Calculated properties

CdZnTe2 [I-42d]
functional: derived from HSE06, and from the study of doping limits (r2SCAN, against HSE06's band edges)
doping-limit window width: 2.27 eV

Sr3Ta4O12 [Im-3], (100) face
functional: r2SCAN+rVV10
specific surface energy: 1.43 J/m2

Tl2Ti4SbO4(PO4)5 [C2]
functional: hybrid DFT (HSE06)
mean atomic volume: 13.3 Å3/atom

La2CoGaO6 [R-3]
functional: HSE06, intrinsic part, bands filled at 300 K
spin Hall conductivity (HSE06): 3 ħ/e S/cm
SHC for spin along the spin-current direction (HSE06): 0 ħ/e S/cm

Ni3Pt4 [R3]
functional: DFT (r2SCAN)
compression modulus: 217 GPa

NaLa2TaO6 [P21/c]
functional: DFT (r2SCAN)
ρ: 6.91 g/cc
energy above the convex hull of competing phases: -5 meV atom⁻¹
cohesive energy: 6.75 eV/atom

ScCu3Al2 [P63/mmc]
functional: DFT (r2SCAN)
shear modulus: 68 GPa
E: 170 GPa

TiNb2C2 [C2/c], Cl at infinite dilution
functional: DFT (r2SCAN)
ΔH_sol(Cl on C site): 1.08 eV
solution energy of Cl on the C site at saturation: 3.68 eV
volume change per Cl atom substituting for C: 7.1 Å^3